Relaxed structures from a DFT study of chd adsorbed on Mo(110) precovered with 1.7 C6H6 per nm²

They can include metastable forms and reference structures, such as a clean host or a free molecule. Learned potentials proposed many of the starting structures, and made any amorphous part.

A slab (C24H26Mo100), relaxed in rev-vdW-DF2 with the first 50 atoms held:
150
Lattice="13.6343 0 0 -4.5448 12.8545 0 0 0 25" pbc="T T F"
Mo 0 0 6
Mo 2.727 0 6
Mo 5.454 0 6
Mo 8.181 0 6
Mo 10.907 0 6
Mo -0.909 2.571 6
Mo 1.818 2.571 6
Mo 4.545 2.571 6
Mo 7.272 2.571 6
Mo 9.998 2.571 6
Mo -1.818 5.142 6
Mo 0.909 5.142 6
Mo 3.636 5.142 6
Mo 6.363 5.142 6
Mo 9.089 5.142 6
Mo -2.727 7.713 6
Mo 0 7.713 6
Mo 2.727 7.713 6
Mo 5.454 7.713 6
Mo 8.181 7.713 6
Mo -3.636 10.284 6
Mo -0.909 10.284 6
Mo 1.818 10.284 6
Mo 4.545 10.284 6
Mo 7.272 10.284 6
Mo 0.909 1.286 8.226
Mo 3.636 1.286 8.226
Mo 6.363 1.286 8.226
Mo 9.089 1.286 8.226
Mo 11.816 1.286 8.226
Mo 0 3.856 8.226
Mo 2.727 3.856 8.226
Mo 5.454 3.856 8.226
Mo 8.181 3.856 8.226
Mo 10.907 3.856 8.226
Mo -0.909 6.427 8.226
Mo 1.818 6.427 8.226
Mo 4.545 6.427 8.226
Mo 7.272 6.427 8.226
Mo 9.999 6.427 8.226
Mo -1.818 8.998 8.226
Mo 0.909 8.998 8.226
Mo 3.636 8.998 8.226
Mo 6.363 8.998 8.226
Mo 9.089 8.998 8.226
Mo -2.727 11.569 8.226
Mo 0 11.569 8.226
Mo 2.727 11.569 8.226
Mo 5.454 11.569 8.226
Mo 8.181 11.569 8.226
Mo 10.903 0.008 10.442
Mo 4.545 2.562 10.421
Mo 12.72 2.577 10.432
Mo 6.351 5.127 10.421
Mo 0.903 5.151 10.443
Mo 2.738 7.723 10.446
Mo 8.189 7.73 10.429
Mo 4.538 10.275 10.441
Mo 10 10.276 10.44
Mo -1.818 12.853 10.44
Mo 5.447 0.02 10.46
Mo 13.629 0.007 10.476
Mo 7.291 2.548 10.483
Mo 1.813 2.579 10.475
Mo 10.015 2.572 10.461
Mo 11.82 5.125 10.464
Mo 3.628 5.152 10.474
Mo 9.066 5.159 10.466
Mo -2.69 7.695 10.476
Mo 0.024 7.711 10.46
Mo 5.469 7.704 10.481
Mo -0.933 10.288 10.463
Mo 1.791 10.305 10.484
Mo 7.252 10.298 10.458
Mo 3.648 12.837 10.466
Mo 9.081 9.019 12.533
Mo 0.883 1.294 12.569
Mo 6.354 1.292 12.576
Mo 2.749 3.852 12.582
Mo 5.438 3.896 12.57
Mo 8.231 3.86 12.594
Mo 10.891 3.878 12.578
Mo 4.549 6.445 12.623
Mo 9.995 6.428 12.602
Mo -1.813 9.023 12.578
Mo 0.916 8.987 12.581
Mo 3.644 8.997 12.566
Mo 6.342 8.976 12.615
Mo 8.194 11.53 12.575
Mo 2.748 11.568 12.59
Mo 3.643 1.29 12.679
Mo 11.792 1.276 12.69
Mo 0.002 3.876 12.69
Mo 1.817 6.432 12.709
Mo 7.296 6.454 12.747
Mo -2.725 11.588 12.705
Mo 0.022 11.562 12.744
Mo 5.461 11.551 12.695
Mo 9.076 1.307 12.76
Mo -0.944 6.442 12.752
C 6.034 5.379 14.507
C 2.037 0.468 14.634
C 1.584 4.692 14.631
C 7.5 5.279 14.598
C 6.998 12.262 14.616
H 5.575 4.354 14.659
C 8.264 6.51 14.688
H 4.446 6.905 14.744
C 7.42 7.72 14.744
C 4.501 0.282 14.846
H 7.982 4.293 14.812
C 4.539 12.47 14.835
C 11.714 0.842 14.874
H 1.155 1.084 14.899
C 3.331 1.113 14.869
C 9.201 1.067 14.94
C 10.529 1.648 14.91
C 0.289 4.052 14.877
H 2.47 4.082 14.905
C -0.873 4.896 14.866
C 1.732 6.124 14.893
C -0.774 6.345 14.931
C 0.552 6.937 14.859
H 8.016 8.636 14.92
C -1.467 11.087 14.861
C 5.706 11.635 14.883
H 7.875 11.629 14.87
C -0.139 11.683 14.923
C -2.654 11.893 14.896
H 9.33 6.491 14.991
H 5.447 0.727 15.181
H 11.812 4.467 15.205
H 0.646 7.979 15.192
H -1.553 10.044 15.193
H 3.585 12.029 15.16
H 10.614 2.675 15.275
C 5.304 6.444 15.321
H 12.606 1.19 15.399
H 8.4 1.622 15.435
H 3.375 2.08 15.373
H 0.245 3.09 15.391
H 2.613 6.495 15.413
H -1.575 6.904 15.422
H 5.654 10.651 15.35
H 0.66 11.131 15.421
H -3.549 11.51 15.386
C 6.236 7.596 15.713
H 5.659 8.535 15.753
H 4.814 5.995 16.205
H 6.63 7.42 16.733

A slab (C24H26Mo100), relaxed in rev-vdW-DF2 with the first 50 atoms held:
150
Lattice="13.6343 0 0 -4.5448 12.8545 0 0 0 25" pbc="T T F"
Mo 0 0 6
Mo 2.727 0 6
Mo 5.454 0 6
Mo 8.181 0 6
Mo 10.907 0 6
Mo -0.909 2.571 6
Mo 1.818 2.571 6
Mo 4.545 2.571 6
Mo 7.272 2.571 6
Mo 9.998 2.571 6
Mo -1.818 5.142 6
Mo 0.909 5.142 6
Mo 3.636 5.142 6
Mo 6.363 5.142 6
Mo 9.089 5.142 6
Mo -2.727 7.713 6
Mo 0 7.713 6
Mo 2.727 7.713 6
Mo 5.454 7.713 6
Mo 8.181 7.713 6
Mo -3.636 10.284 6
Mo -0.909 10.284 6
Mo 1.818 10.284 6
Mo 4.545 10.284 6
Mo 7.272 10.284 6
Mo 0.909 1.286 8.226
Mo 3.636 1.286 8.226
Mo 6.363 1.286 8.226
Mo 9.089 1.286 8.226
Mo 11.816 1.286 8.226
Mo 0 3.856 8.226
Mo 2.727 3.856 8.226
Mo 5.454 3.856 8.226
Mo 8.181 3.856 8.226
Mo 10.907 3.856 8.226
Mo -0.909 6.427 8.226
Mo 1.818 6.427 8.226
Mo 4.545 6.427 8.226
Mo 7.272 6.427 8.226
Mo 9.999 6.427 8.226
Mo -1.818 8.998 8.226
Mo 0.909 8.998 8.226
Mo 3.636 8.998 8.226
Mo 6.363 8.998 8.226
Mo 9.089 8.998 8.226
Mo -2.727 11.569 8.226
Mo 0 11.569 8.226
Mo 2.727 11.569 8.226
Mo 5.454 11.569 8.226
Mo 8.181 11.569 8.226
Mo 0.013 0.013 10.429
Mo 1.81 2.569 10.441
Mo 7.279 2.568 10.432
Mo 3.635 5.141 10.44
Mo 9.1 5.139 10.443
Mo -2.721 7.726 10.446
Mo 5.445 7.71 10.421
Mo -0.915 10.273 10.442
Mo 7.261 10.268 10.421
Mo 0.919 12.853 10.443
Mo 8.177 0.015 10.46
Mo 4.553 2.569 10.475
Mo 9.981 2.568 10.465
Mo 12.696 2.599 10.476
Mo 0.921 5.12 10.463
Mo 6.373 5.14 10.475
Mo 11.807 5.163 10.46
Mo 0.029 7.693 10.484
Mo 2.747 7.713 10.459
Mo 8.193 7.708 10.474
Mo 1.796 10.289 10.466
Mo 4.517 10.293 10.483
Mo 9.985 10.294 10.481
Mo -1.797 12.84 10.458
Mo 6.386 12.838 10.466
Mo 0.931 1.284 12.532
Mo 3.591 1.279 12.575
Mo 9.114 1.276 12.578
Mo 11.819 1.28 12.601
Mo 5.467 3.829 12.569
Mo 0.021 3.869 12.579
Mo -0.924 6.429 12.581
Mo 7.257 6.441 12.582
Mo -1.822 9.005 12.566
Mo 0.901 9.015 12.59
Mo 3.646 8.992 12.575
Mo 6.404 8.996 12.57
Mo 9.102 9.005 12.622
Mo -2.743 11.538 12.615
Mo 5.439 11.618 12.594
Mo 6.364 1.26 12.686
Mo 2.746 3.863 12.706
Mo 8.198 3.866 12.692
Mo 1.804 6.446 12.744
Mo 4.545 6.436 12.678
Mo 10.005 6.427 12.707
Mo -0.02 11.572 12.698
Mo 8.197 11.599 12.748
Mo 10.933 3.827 12.751
Mo 2.751 11.563 12.76
C 7.601 10.049 14.505
C 4.665 0.379 14.618
C 4.293 4.626 14.634
C 8.427 5.608 14.631
C 7.021 11.399 14.598
H 9.566 9.056 14.743
H 6.786 9.276 14.656
C -4.285 12.132 14.745
C 7.929 12.527 14.69
C 1.156 10.994 14.831
H 5.931 11.528 14.812
H 0.928 0.142 14.921
C 7.119 0.191 14.91
H 3.771 0.988 14.874
C 5.957 1.031 14.869
C 9.451 3.366 14.864
C 10.782 3.949 14.93
C 2.992 4.018 14.899
H 5.165 3.997 14.9
C 8.265 4.174 14.881
C 1.839 4.872 14.857
C 10.891 5.398 14.858
C 4.476 6.061 14.866
H 7.554 6.236 14.907
C 9.726 6.234 14.889
C 1.965 6.322 14.923
C 3.305 6.891 14.851
C 2.482 11.599 14.939
C -0.027 11.806 14.887
H 12.104 0.673 14.994
H 9.368 2.327 15.2
H 0.881 4.446 15.185
H -1.796 5.838 15.195
H 3.414 7.93 15.189
H 1.067 9.946 15.152
H 8.054 0.622 15.278
C 8.848 9.712 15.32
H 5.979 1.984 15.4
H 2.922 3.043 15.382
H 11.577 3.384 15.421
H 7.371 3.804 15.386
H 5.372 6.418 15.375
H 1.179 6.894 15.421
H 9.775 7.186 15.415
H 3.275 11.036 15.436
H -0.934 11.418 15.35
C 9.625 10.973 15.714
H -2.933 10.74 15.754
H 8.585 9.101 16.203
H 9.328 11.286 16.733

A slab (C24H26Mo100), relaxed in rev-vdW-DF2 with the first 50 atoms held:
150
Lattice="13.6343 0 0 -4.5448 12.8545 0 0 0 25" pbc="T T F"
Mo 0 0 6
Mo 2.727 0 6
Mo 5.454 0 6
Mo 8.181 0 6
Mo 10.907 0 6
Mo -0.909 2.571 6
Mo 1.818 2.571 6
Mo 4.545 2.571 6
Mo 7.272 2.571 6
Mo 9.998 2.571 6
Mo -1.818 5.142 6
Mo 0.909 5.142 6
Mo 3.636 5.142 6
Mo 6.363 5.142 6
Mo 9.089 5.142 6
Mo -2.727 7.713 6
Mo 0 7.713 6
Mo 2.727 7.713 6
Mo 5.454 7.713 6
Mo 8.181 7.713 6
Mo -3.636 10.284 6
Mo -0.909 10.284 6
Mo 1.818 10.284 6
Mo 4.545 10.284 6
Mo 7.272 10.284 6
Mo 0.909 1.286 8.226
Mo 3.636 1.286 8.226
Mo 6.363 1.286 8.226
Mo 9.089 1.286 8.226
Mo 11.816 1.286 8.226
Mo 0 3.856 8.226
Mo 2.727 3.856 8.226
Mo 5.454 3.856 8.226
Mo 8.181 3.856 8.226
Mo 10.907 3.856 8.226
Mo -0.909 6.427 8.226
Mo 1.818 6.427 8.226
Mo 4.545 6.427 8.226
Mo 7.272 6.427 8.226
Mo 9.999 6.427 8.226
Mo -1.818 8.998 8.226
Mo 0.909 8.998 8.226
Mo 3.636 8.998 8.226
Mo 6.363 8.998 8.226
Mo 9.089 8.998 8.226
Mo -2.727 11.569 8.226
Mo 0 11.569 8.226
Mo 2.727 11.569 8.226
Mo 5.454 11.569 8.226
Mo 8.181 11.569 8.226
Mo 2.732 0.004 10.435
Mo 8.195 0.002 10.436
Mo 4.531 2.569 10.432
Mo 10.008 2.568 10.445
Mo 12.701 2.564 10.441
Mo 6.36 5.145 10.439
Mo 0.001 7.725 10.436
Mo 8.186 7.725 10.432
Mo -3.631 10.288 10.431
Mo 1.82 10.265 10.425
Mo 10.911 0.01 10.468
Mo 1.794 2.59 10.476
Mo 7.275 2.568 10.475
Mo -1.804 5.124 10.455
Mo 3.65 5.126 10.464
Mo 9.095 5.143 10.465
Mo 0.899 5.172 10.453
Mo 2.754 7.693 10.487
Mo 5.474 7.711 10.463
Mo 10.907 7.71 10.479
Mo -0.914 10.296 10.462
Mo 4.524 10.29 10.456
Mo 7.262 10.284 10.486
Mo -4.528 12.847 10.454
Mo 0.918 12.848 10.463
Mo 0.952 1.31 12.548
Mo 10.011 6.41 12.542
Mo 3.656 1.277 12.578
Mo 6.296 1.296 12.578
Mo 11.869 1.288 12.574
Mo 2.752 3.849 12.561
Mo 8.187 3.813 12.557
Mo 1.787 6.408 12.593
Mo -1.801 9.002 12.64
Mo 0.903 9.012 12.556
Mo 3.633 9.011 12.598
Mo 6.324 8.983 12.559
Mo 0.032 11.565 12.554
Mo 8.181 11.57 12.64
Mo 9.071 1.245 12.697
Mo -0.003 3.849 12.721
Mo 5.466 3.863 12.719
Mo 10.933 3.855 12.675
Mo -0.925 6.415 12.726
Mo 7.269 6.42 12.664
Mo 9.096 8.996 12.708
Mo -2.706 11.594 12.707
Mo 2.715 11.56 12.665
Mo 4.529 6.45 12.752
Mo 5.479 11.571 12.758
H 10.212 4.44 14.4
C 7.372 0.399 14.613
C 7.022 4.604 14.627
C 12.229 3.365 14.668
C 0.113 5.359 14.715
H 6.485 1.027 14.847
C -3.01 9.022 14.756
C -2.165 10.212 14.77
C 8.61 10.46 14.758
C 3.791 10.983 14.802
C 9.455 11.648 14.778
C 9.814 0.144 14.912
C 8.674 1.016 14.876
C -0.04 3.91 14.861
C 5.712 4.026 14.913
H 7.883 3.956 14.886
C 4.581 4.904 14.897
C 7.239 6.035 14.855
C -1.054 6.221 14.948
C 4.737 6.348 14.938
C 6.089 6.891 14.852
C 9.192 9.148 14.909
C -2.753 11.518 14.929
C 5.135 11.553 14.931
C 2.635 11.831 14.86
H 12.174 2.306 14.977
H 1.107 5.761 14.985
H -2.569 8.092 15.11
H 3.673 9.939 15.13
H -1.134 10.097 15.119
H 7.588 10.57 15.119
H 9.012 12.586 15.123
C 11.063 4.19 15.176
H 3.618 4.499 15.23
H 6.217 7.928 15.188
H 10.756 0.547 15.295
H 8.16 6.361 15.343
H 1.7 11.468 15.292
H 8.72 1.968 15.409
H 5.625 3.05 15.391
H 0.7 3.337 15.424
H 3.964 6.945 15.426
H -0.761 7.195 15.364
H -2.185 12.313 15.409
H 8.643 8.383 15.461
H 5.865 10.981 15.508
C 11.475 5.548 15.747
H 10.583 6.197 15.827
H 10.48 3.604 15.908
H -1.801 5.377 16.783

A slab (C24H26Mo100), relaxed in rev-vdW-DF2 with the first 50 atoms held:
150
Lattice="13.6343 0 0 -4.5448 12.8545 0 0 0 25" pbc="T T F"
Mo 0 0 6
Mo 2.727 0 6
Mo 5.454 0 6
Mo 8.181 0 6
Mo 10.907 0 6
Mo -0.909 2.571 6
Mo 1.818 2.571 6
Mo 4.545 2.571 6
Mo 7.272 2.571 6
Mo 9.998 2.571 6
Mo -1.818 5.142 6
Mo 0.909 5.142 6
Mo 3.636 5.142 6
Mo 6.363 5.142 6
Mo 9.089 5.142 6
Mo -2.727 7.713 6
Mo 0 7.713 6
Mo 2.727 7.713 6
Mo 5.454 7.713 6
Mo 8.181 7.713 6
Mo -3.636 10.284 6
Mo -0.909 10.284 6
Mo 1.818 10.284 6
Mo 4.545 10.284 6
Mo 7.272 10.284 6
Mo 0.909 1.286 8.226
Mo 3.636 1.286 8.226
Mo 6.363 1.286 8.226
Mo 9.089 1.286 8.226
Mo 11.816 1.286 8.226
Mo 0 3.856 8.226
Mo 2.727 3.856 8.226
Mo 5.454 3.856 8.226
Mo 8.181 3.856 8.226
Mo 10.907 3.856 8.226
Mo -0.909 6.427 8.226
Mo 1.818 6.427 8.226
Mo 4.545 6.427 8.226
Mo 7.272 6.427 8.226
Mo 9.999 6.427 8.226
Mo -1.818 8.998 8.226
Mo 0.909 8.998 8.226
Mo 3.636 8.998 8.226
Mo 6.363 8.998 8.226
Mo 9.089 8.998 8.226
Mo -2.727 11.569 8.226
Mo 0 11.569 8.226
Mo 2.727 11.569 8.226
Mo 5.454 11.569 8.226
Mo 8.181 11.569 8.226
Mo 0.014 0.012 10.434
Mo 5.459 0.001 10.446
Mo 1.808 2.578 10.444
Mo 7.276 2.576 10.442
Mo 9.988 2.554 10.449
Mo 3.616 5.137 10.444
Mo -1.822 5.157 10.446
Mo 5.441 7.721 10.41
Mo 7.265 10.271 10.418
Mo 8.169 0.014 10.461
Mo 4.541 2.573 10.483
Mo 12.704 2.592 10.468
Mo 0.903 5.14 10.482
Mo 6.36 5.144 10.454
Mo 9.103 5.119 10.456
Mo -2.712 7.721 10.455
Mo 0.028 7.71 10.473
Mo 2.741 7.713 10.468
Mo 8.198 7.704 10.467
Mo -0.918 10.276 10.453
Mo 1.798 10.289 10.47
Mo 4.515 10.298 10.481
Mo 9.987 10.298 10.476
Mo -1.798 12.844 10.461
Mo 6.38 12.84 10.47
Mo 0.916 1.307 12.534
Mo 3.599 1.323 12.58
Mo 9.097 1.276 12.571
Mo 11.791 1.272 12.602
Mo -0.004 3.81 12.597
Mo 5.518 3.862 12.583
Mo 8.17 3.894 12.602
Mo 7.264 6.446 12.556
Mo 4.588 6.455 12.643
Mo -1.831 9.018 12.564
Mo 0.903 9.015 12.59
Mo 3.641 8.989 12.599
Mo 6.391 9 12.555
Mo 9.072 9.025 12.632
Mo -2.736 11.553 12.625
Mo 5.449 11.608 12.594
Mo 6.363 1.279 12.699
Mo 10.908 3.83 12.686
Mo 2.733 3.913 12.726
Mo -0.96 6.43 12.7
Mo 1.791 6.457 12.732
Mo 9.954 6.452 12.724
Mo -0.016 11.581 12.696
Mo 8.212 11.626 12.745
Mo 2.742 11.555 12.768
C 7.604 9.966 14.471
C 4.727 0.465 14.617
C -1.331 4.463 14.644
C 4.53 4.856 14.605
H 6.775 9.209 14.641
C 7.043 11.328 14.592
C 9.848 4.718 14.729
C 3.582 7.136 14.738
H 9.566 8.929 14.673
C 7.956 12.446 14.737
H 5.419 4.226 14.838
C 4.736 6.281 14.834
H 5.958 11.453 14.829
C 9.375 12.04 14.761
C 7.181 0.249 14.893
H 3.84 1.088 14.869
C 6.023 1.095 14.883
H -0.482 3.808 14.921
C 10.999 3.861 14.869
C 3.229 4.251 14.892
C -1.144 5.905 14.866
C 9.979 6.169 14.894
C 2.24 6.567 14.91
C -2.319 6.73 14.894
C 1.19 11.069 14.854
C 2.522 11.655 14.947
C 0.012 11.891 14.881
H 0.96 0.038 14.964
H 8.869 4.293 15.016
C 2.104 5.133 14.972
H 3.704 8.19 15.046
H 12.139 0.575 15.084
H 8.129 0.681 15.234
H 1.089 10.027 15.187
H 10.902 2.875 15.326
H 5.672 6.644 15.263
H -2.206 7.75 15.276
C 8.857 9.601 15.262
H 6.067 2.065 15.38
H 3.183 3.296 15.421
H 1.189 4.736 15.405
H -0.275 6.248 15.427
H 9.178 6.705 15.408
H 1.491 7.184 15.413
H 3.31 11.087 15.447
H -0.894 11.527 15.369
H -2.904 10.597 15.687
C 9.655 10.841 15.68
H 8.602 8.964 16.13
H 9.382 11.118 16.717
